Within rev-vdW-DF2, Mo/Si-terminated tetragonal MoSi2(110) with one Mo atom at 2.3 Å depth replaced by B (boron relaxes away from the ideal site) (remark: this method missed its lab check on pure metals; metastable, as the impurity lies lower away from the site) is found to have a substitution energy of B for Mo (B referenced to gas-phase BH3 minus 3/2 H2, Mo to solid Mo) of 3.20 eV.
Al/Ni-terminated NiAl(110) with one Al atom 2.1 Å below the surface replaced by Cl was studied in r²SCAN+rVV10 on rescaled rev-vdW-DF2 geometries (remark: the same calculation in rev-vdW-DF2 missed its lab check on pure metals), where its Cl-for-Al substitutional energy with μ(Cl) = E(HCl, gas) − ½E(H2, gas) and μ(Al) = E(solid Al) per atom equals 4.69 eV and its energy change on moving the impurity to this site from an equivalent site 4.2 Å below the surface equals -0.23 eV.
Al/Ir-terminated IrAl(110) with one Al atom 2.2 Å below the surface replaced by S was studied in BEEF-vdW on rescaled rev-vdW-DF2 geometries (remark: the same calculation in rev-vdW-DF2 missed its lab check on pure metals), where its substitution energy of S for Al (S referenced to gas-phase H2S minus H2, Al to solid Al) equals 3.61 eV and its energy change on moving the impurity to this site from an equivalent site 4.4 Å below the surface equals -0.77 eV.
ferromagnetic Ni(111) with one Ni atom at a depth of 4.0 Å replaced by Ga was studied in RPBE on rescaled rev-vdW-DF2 geometries (remark: the same calculation in rev-vdW-DF2 missed its lab check on pure metals), where its substitutional formation energy E_f (μ_Ga from gaseous GaH3 minus 3/2 H2, μ_Ni from ferromagnetic solid Ni) equals -2.04 eV.
a single magnesium solute atom on a substitutional site 4.4 Å below the (110) surface of tungsten was studied in r²SCAN+rVV10 on rescaled rev-vdW-DF2 geometries (remark: the same calculation in rev-vdW-DF2 missed its lab check on pure metals), where its substitution energy of Mg for W relative to bulk Mg and bulk W equals 1.34 eV.
Al/Co-terminated CoAl(110) with one Al atom 4.1 Å below the surface replaced by Hf was studied in RPBE on rescaled rev-vdW-DF2 geometries (remark: the same calculation in rev-vdW-DF2 missed its lab check on pure metals), where its substitution energy of Hf for Al relative to bulk Hf and bulk Al equals 0.55 eV.
Within r²SCAN+rVV10 on rescaled rev-vdW-DF2 geometries, Sn in place of one Si atom in the top plane of the Si-terminated PtSi(011) surface (axes b < a < c) (remark: the same calculation in rev-vdW-DF2 missed its lab check on pure metals) is found to have a substitution energy E_sub (Sn from solid α-Sn, Si to solid Si) of -0.62 eV and an energy change on moving the impurity to this site from an equivalent site 5.1 Å below the surface of -1.56 eV.
Within RPBE on rescaled rev-vdW-DF2 geometries, a substitutional W atom in the top layer of Mo(111) (remark: the same calculation in rev-vdW-DF2 missed its lab check on pure metals) is found to have a substitution energy of W for Mo relative to bulk W and bulk Mo of 0.43 eV and an energy change on moving the impurity to this site from an equivalent site 5.2 Å below the surface of 0.41 eV.
Rh on Ta's site in amorphous Ru50Ta50 (mean over sites) was studied in r2SCAN meta-GGA (remark: not checked against measurements; a learned potential made the glass; only 2 sites gave a value), where its site-substitution energy against elemental bulk Rh and Ta equals -0.11 eV.
Within RPBE on rescaled rev-vdW-DF2 geometries, Ge in place of one W atom 5.1 Å below the Si-terminated tetragonal WSi2(112) surface (remark: the same calculation in rev-vdW-DF2 missed its lab check on pure metals) is found to have a substitution energy of Ge for W relative to bulk Ge and bulk W of 3.94 eV.
Within RPBE on rescaled rev-vdW-DF2 geometries, Ni in place of one Si atom in the top plane of the Si-terminated NbSi2(10-12) surface (Ni relaxes off the site) (remark: the same calculation in rev-vdW-DF2 missed its lab check on pure metals) is found to have an energy change on replacing one Si with Ni (solid Si and ferromagnetic solid Ni reservoirs) of 1.10 eV and an energy change on moving the impurity to this site from an equivalent site 4.1 Å below the surface of -0.14 eV.
Within RPBE on rescaled rev-vdW-DF2 geometries, substitutional O at the Sc site 4.9 Å below the Al/Sc-terminated Al3Sc(111) surface (oxygen relaxes away from the ideal site) (remark: the same calculation in rev-vdW-DF2 missed its lab check on pure metals) is found to have a substitution energy of O for Sc (O referenced to gas-phase H2O minus H2, Sc to solid Sc) of 2.06 eV.
Within BEEF-vdW on rescaled rev-vdW-DF2 geometries, a single arsenic solute atom on a substitutional site 4.5 Å below the (0001) surface of titanium (remark: the same calculation in rev-vdW-DF2 missed its lab check on pure metals; magnetic, but relaxed without spin) is found to have a substitution energy of As for Ti (As referenced to gas-phase AsH3 minus 3/2 H2, Ti to solid Ti) of -2.38 eV.
Within rev-vdW-DF2, Sn in place of one Si atom 2.6 Å below the Si-terminated MnP-type RhSi(011) surface (axes b < a < c) (remark: this method missed its lab check on pure metals) is found to have a substitution energy E_sub (Sn from solid α-Sn, Si to solid Si) of 1.27 eV and an energy change on moving the impurity to this site from an equivalent site 4.2 Å below the surface of -0.26 eV.
Within BEEF-vdW on rescaled rev-vdW-DF2 geometries, Ga in place of one Ru atom in the top plane of the Ru(0001) surface (remark: the same calculation in rev-vdW-DF2 missed its lab check on pure metals) is found to have a substitution energy of Ga for Ru (Ga referenced to gas-phase GaH3 minus 3/2 H2, Ru to solid Ru) of -2.85 eV and an energy change on moving the impurity to this site from an equivalent site 4.2 Å below the surface of -1.43 eV.
Ti in place of one Rh atom 1.8 Å below the Rh(100) surface was studied in RPBE on rescaled rev-vdW-DF2 geometries (remark: the same calculation in rev-vdW-DF2 missed its lab check on pure metals), where its substitution energy of Ti for Rh relative to bulk Ti and bulk Rh equals -2.62 eV and its energy change on moving the impurity to this site from an equivalent site 3.7 Å below the surface equals -0.45 eV.
Within r2SCAN meta-GGA, Ru-for-Pd substitution in amorphous Pd80Si20 (unweighted average over sites) (remark: not checked against measurements; a learned potential made the glass) is found to have a site-substitution energy against elemental bulk Ru and Pd of 1.23 eV.
a substitutional N atom in the top layer of Al(111) (nitrogen relaxes away from the ideal site) was studied in rev-vdW-DF2 (remark: this method missed its lab check on pure metals; in this small cell a structure with slid planes lies lower), where its substitution energy of N for Al (N referenced to gas-phase NH3 minus 3/2 H2, Al to solid Al) equals 0.76 eV and its energy change on moving the impurity to this site from an equivalent site 4.7 Å below the surface equals -0.04 eV.
one Sb atom filling a single Mo vacancy 2.4 Å beneath the Si-terminated (110) facet of Mo3Si was studied in rev-vdW-DF2 (remark: this method missed its lab check on pure metals; metastable, as a structure with a displaced host atom lies over 1 eV lower), where its substitution energy of Sb for Mo (Sb referenced to gas-phase SbH3 minus 3/2 H2, Mo to solid Mo) equals 1.68 eV and its energy change on moving the impurity to this site from an equivalent site 4.1 Å below the surface equals 0.11 eV.
Within RPBE on rescaled rev-vdW-DF2 geometries, Sn in place of one Si atom 1.5 Å below the Si-terminated CoSi2(111) surface (remark: the same calculation in rev-vdW-DF2 missed its lab check on pure metals; the thin clean slab is slightly more stable with its upper planes slid; metastable, as the impurity lies lower away from the site) is found to have a substitution energy E_sub (Sn from solid α-Sn, Si to solid Si) of 1.90 eV and an energy change on moving the impurity to this site from an equivalent site 6.1 Å below the surface of 0.10 eV.
Within BEEF-vdW on rescaled rev-vdW-DF2 geometries, a single W_Ir defect on a site 0.7 Å under the stepped (211) surface of Ir (remark: the same calculation in rev-vdW-DF2 missed its lab check on pure metals) is found to have a substitution energy of W for Ir relative to bulk W and bulk Ir of -0.81 eV and an energy change on moving the impurity to this site from an equivalent site 4.6 Å below the surface of 0.23 eV.
Within r²SCAN+rVV10 on rescaled rev-vdW-DF2 geometries, Pt_Ni in the outermost plane of δ-Ni2Si(100) (Ni termination) (indexed with b < a < c) (remark: the same calculation in rev-vdW-DF2 missed its lab check on pure metals; the clean slab may be magnetic; run without spin, though it may be magnetic) is found to have a substitution energy of Pt for Ni relative to solid Pt and ferromagnetic bulk Ni of -0.42 eV.
Within BEEF-vdW on rescaled rev-vdW-DF2 geometries, In in place of one Al atom 1.1 Å below the Al-terminated Al3Ti(110) surface (remark: the same calculation in rev-vdW-DF2 missed its lab check on pure metals) is found to have a substitution energy of In for Al (In referenced to gas-phase InH3 minus 3/2 H2, Al to solid Al) of -1.41 eV.
Within r²SCAN+rVV10 on rescaled rev-vdW-DF2 geometries, one Ti atom filling a single Ta vacancy 3.3 Å beneath the Si-terminated (10-12) facet of TaSi2 (remark: the same calculation in rev-vdW-DF2 missed its lab check on pure metals) is found to have a substitution energy of Ti for Ta relative to bulk Ti and bulk Ta of -0.27 eV and an energy change on moving the impurity to this site from an equivalent site 4.2 Å below the surface of -0.09 eV.